First-principles data

Zr incorporated on the Ta sublattice (Zr(Ta)) in Ta₂O₅ [Pbam] (1/8 substitution) was studied in DFT-PBE, where its net μ_spin per cell equals 1 μ_B and its largest on-site spin moment equals 0.163 μ_B.
A free-standing 2D crystal of ordered InSe₀.₇₅S₀.₂₅ [Cm] (2L) was studied in PBE+D3(BJ), where its avg. NN distance r_NN equals 2.610 Å, its z_max − z_min of the atomic positions equals 13.70 Å and its average interlayer spacing equals 8.280 Å.